Within HSE06@PBE, ZnAl2ZrN4 in Pm (under an applied pressure of 9 GPa) is found to have a theoretical band-gap energy of 3.9 eV.